- CdHg₃Zn₄Se₈ [R3m]: DFT (PBE) bulk modulus B 48 GPa
- nickel disilicide [I4/mcm], (100)-oriented surface, 11.0 Å film: r2SCAN meta-GGA surface energy per unit area 1.20 J/m²
- TaNbRu6 [C2/m], neutral Ta vacancy, 32-atom cell, from the pure elements: r2SCAN+SOC (remark: doubtful: it includes the strain energy of another functional's geometry) formation enthalpy 3.89 eV
- Zr₂Ag [I4/mmm]: r2SCAN meta-GGA near-Fermi-level density of states (DOS, window half-width ≈ 0.2 eV) 0.531 states/eV per atom, mean Fermi speed 4.369 10⁵ m/s